Computed values

With HSE06-D3(BJ)//r2SCAN+rVV10 with a ωB97M-V cluster correction, we obtain for the reaction CH3* + H* → CH4(g) (recombinative desorption) at neighbouring atoms of two dimers in one row (Si-CH3 and Ge-H) on H-terminated Si(001)-(2×1) except at the reaction site (surface cell area 2.36 nm²) (remark: r2SCAN+rVV10 missed its lab check on barriers; a state with two lone dangling bonds may have a lower, spin-polarized form) an E_act of 3.09 eV.

Calculations on the reaction Si-H* + GaMe3 → Si-GaMe2* + CH4 (ligand exchange on a hydrogen-ended surface) on H-passivated Si(111) with a single H on every outermost Si atom (1.15 nm² surface cell) with rev-vdW-DF2//r2SCAN+rVV10 (remark: not checked against measurements) yield an activation energy from the adsorbed state of 1.09 eV, an energy of the activated complex with the isolated reactants taken as zero of 0.69 eV, a reverse energy barrier from the product state before desorption of 1.74 eV and an effective barrier with desorption included (largest climb from any state to a later one along the reaction path) of 1.09 eV.

With rev-vdW-DF2//r2SCAN+rVV10, we obtain for the etch step *HfCl2 + *O + HF(g) + HF(g) → *HfCl2-F + *O-H + HF(g) (HF splitting its H-F bond over HfCl2 and O, with a second HF as the proton's relay) on chlorinated monoclinic HfO₂(1̄11), with 2.3 terminal Cl and 6.9 bridging Cl per nm² (at a site where one Hf atom starts bonded to O at 1.98, O at 2.03, O at 2.06, O at 2.17, O at 2.31, Cl at 2.42, Cl at 2.73 Å, 1.31 nm² cell) (remark: not checked against measurements; a higher saddle may lie on the way; includes the strain of a crowded layer) an activation energy from the adsorbed state of 1.38 eV, a relative energy of the transition state, with the separated reactants as zero of 0.70 eV and a transition-state energy relative to the adsorbed products of 0.58 eV.

Calculations on the reaction Ru(CO)3(dmbd·H)* + H2 → RuH(CO)3(dmbd·H)* + H* (with that H on an atom that held the fragment) on methylated amorphous SiO2 (a model of SiOCH), with 2.8 Si-CH3 and 1.4 OH per nm², carrying the product of O-H* + Ru(dmbd)(CO)3 → O-Ru(CO)3(dmbd·H)* (1.45 nm² surface unit cell) with HSE06-D3(BJ)//r2SCAN+rVV10 (remark: not checked against measurements; one patch of a glass that a learned potential made; the slab may have a lower form) yield an activation barrier from the adsorbed state of 1.11 eV, a transition-state level, with the zero of energy at the separated reactants of 1.03 eV and an energy of the adsorbed products relative to the separated reactants of 0.23 eV.

With RPBE//r2SCAN+rVV10, we obtain for the reaction N-H* + InMe3 → N-InMe2* + CH4 (first ligand exchange) on β-Si₃N₄(0001) terminated with 6.0 NH₂ and 6.0 NH groups per nm² (surface cell area 1.50 nm²) (remark: r2SCAN+rVV10 missed its lab check on barriers) an activation energy from the adsorbed state of 1.34 eV, a ΔE‡ measured from the infinitely separated reactants of 1.25 eV and an energy barrier of the reverse surface reaction, from adsorbed products of 1.45 eV.

Calculations on the reaction [C4H11O3Si]* + Ru(tmm)(CO)3 → [C4H11O3Si]Ru(tmm)(CO)2* + CO (Ru(tmm)(CO)3 = tricarbonyl(trimethylenemethane)ruthenium) at a full inhibitor layer of butyltrihydroxysilane (bound by Si(nBu)(OH)3 → SiC4H11O3* + ½ H2; 5.6 per nm²) on clean TiN(100) surface (1.78 nm² surface unit cell) with r2SCAN+rVV10 (remark: not checked against measurements; from a constrained structure, not a true saddle; its electronic state is in doubt) yield an activation barrier from the adsorbed state of 8.11 eV.

With r2SCAN+rVV10, we obtain for the reaction NH3(g) + CH3* → NH2* + CH4(g) (exchange with a surface group; the molecule's H atom bonds to the surface group's C atom, and the rest of the molecule stays on the surface) at a surface Ga atom on GaN (112̄0) surface, otherwise clean (neighbouring N capped by H, 1.14 nm² simulation cell) (remark: not checked against measurements; the products lie above the transition state; the saddle covers only part of the step) an activation energy from the adsorbed state of 1.79 eV, a ΔE‡ measured from the infinitely separated reactants of -0.03 eV and an overall reaction barrier, maximum energy rise from any state to a subsequent state, including product desorption of 2.01 eV.